| Crystal | Space group | Functional | Single-crystal elastic constant C46 [GPa] |
|---|---|---|---|
| Ba2FeScO5 | P21/m | r2SCAN+U | -5.6 |